Calculated properties

Task: estimate the rev-vdW-DF2//r2SCAN+rVV10 result for the reaction O-H* + SiMe2Cl2 → O-SiMe2Cl* + HCl (SiMe2Cl2 = dichlorodimethylsilane) on amorphous SiO<sub>2</sub> surface with an OH density of 4.1 nm⁻² (in-plane cell area 1.45 nm²) (remark: r2SCAN+rVV10 missed its lab check on barriers; one patch of a glass that a learned potential made; the adsorbed and transition states count from slightly different forms of the surface; the reference surface relaxed to a lower form; the slab has a lower form).
Answer: E<sub>TS</sub> − E<sub>IS</sub>, with the adsorbed state as initial state (IS) 1.04 eV

Q: What does HSE06-D3(BJ)//r2SCAN+rVV10 with a ωB97M-V cluster correction give for the etch step (*Ge)2(*GeCl)GeCl + Br2(g) → (*Ge)2GeBrCl + *GeBrCl (Br2 breaking the Ge-Ge dimer bond) on Cl-Ge(100) surface (2×1, 1 Cl on each dimer atom) (A<sub>cell</sub> = 1.28 nm²) (remark: r2SCAN+rVV10 missed its lab check on barriers; a lower path may exist)?
A: The E(TS) − E(adsorbed reactants) is 0.61 eV, the transition state energy E<sub>TS</sub> referenced to the free reactants is 0.38 eV, the back-reaction barrier is 1.30 eV and the overall energy barrier (largest rise from any state to a later one) is 0.64 eV.

Q: What does r2SCAN+rVV10 give for the reaction N-H* + HfCpCl3 → N-HfCl3* + CpH (HfCpCl3 = trichloro(cyclopentadienyl)hafnium) on amorphous Si<sub>3</sub>N<sub>4</sub> film surface with NH<sub>2</sub> and NH site densities of 4.3 and 4.3 nm⁻², respectively (in-plane cell area 1.16 nm²) (remark: this method missed its lab check on barriers; its edge-sharing tetrahedra may be unusually reactive; one patch of a glass that a learned potential made; the slab has a lower form)?
A: The E<sub>TS</sub> − E<sub>IS</sub>, with the adsorbed state as initial state (IS) is 1.77 eV and the ΔE<sub>TS</sub> (vs. separated reactants) is 0.29 eV.

Q: What does rev-vdW-DF2//r2SCAN+rVV10 give for the etch step I(g) → I (on the site's own Ge), with the surface's Ge-I parted (the first reaction of I• near the Ge-Si back bond of (*Si)GeI3) on Si(111) whose top-layer Si atoms each carry one H (1.15 nm² slab cell) (remark: r2SCAN+rVV10 missed its lab check on barriers; a barrierless path may exist; another bond may react more easily; semilocal DFT tends to lower or remove radicals' barriers)?
A: The forward activation barrier starting from the adsorbed reactant is 0.59 eV and the transition-state energy relative to the final state, E<sub>TS</sub> − E<sub>FS</sub> is 0.61 eV.